* O dangling bond attached through one Ge back-bond near the GeO2/Ge(110) interface, 1.6 Å from interface 1 on the amorphous GeO2 side: HSE06 (remark: one site in one model; the defect moves or rebonds away from this site; its rebonding leaves an atom further out short of a bond; this method missed its lab check) isotropic Ge-73 hyperfine coupling of the atom with the most spin (charge state 0) -121.4 MHz
* In-site Ge near the a-HfO2/a-In3GaZn2O8 interface, distance to interface 2 = 0.7 Å, in a-In3GaZn2O8, O coordination number 6: HSE06 (remark: one site in one model; this method missed its lab check) isotropic Ge-73 hyperfine coupling of the atom with the most spin (charge state 0) -924.9 MHz
* V_Ge near the SiO2/Ge(001) interface, 7.7 Å into the Ge from interface 1, at a site bonded to 4 Ge: HSE06 (remark: one site in one model; this method missed its lab check) isotropic Ge-73 hyperfine coupling of the atom with the most spin (charge state -3) -173.8 MHz
* interstitial H near the interface of SiO2 on Si0.5Ge0.5(001) strained to Si, 0.4 Å into the amorphous SiO2 from interface 2, bonded to 1 Si at charge +1, bonded to 1 Si at charge -1: HSE06 (remark: one site in one model; its rebonding leaves an atom further out short of a bond; this method missed its lab check) isotropic Ge-73 hyperfine coupling of the atom with the most spin (charge state 0) -96.2 MHz